Calculated properties

crystal & symmetry & case & theory & electron mobility in the photodiode [cm2/V·s] & hole mobility in the photodiode [cm2/V·s] \\
\hline
Sc$_{4}$Ga$_{2}$O$_{9}$ & Cmc2$_{1}$, no. 36 & wavelength: 213, thickness: 1200, diameter: 40, bias: 3, gap: HSE06, bands: semilocal & AMSET (on r2SCAN's bands) & 91.9 & 7.5 \\
CaBiO3 & R3 & wavelength: 430, thickness: 400, diameter: 20, bias: 0.8, gap: HSE06, bands: semilocal & AMSET (on r2SCAN's bands) & 35.7 & 7.7 \\
beta-NaFeO2-type MgSnN$_{2}$ & - & wavelength: 470, thickness: 500, diameter: 20, bias: 1.2, gap: HSE06, bands: semilocal & AMSET (on r2SCAN's bands) & 867.3 & 51.2 \\
GaSbSe & Pnma, no. 62 & wavelength: 980, thickness: 1000, diameter: 20, bias: 1, gap: HSE06, bands: hse06 & AMSET (on HSE06's bands) & 355.0 & 181.7 \\